Li9BiSb2 (space group Immm) by GGA-PBEsol → lowest ω_opt(Γ) (< 0 if imaginary) 43.22 cm^-1
InCuAl₂O₄ (space group P6̄m2), -2.25% uniaxial strain along [11-20] by WC → lowest ω_opt(Γ) (< 0 if imaginary) 53.14 cm^-1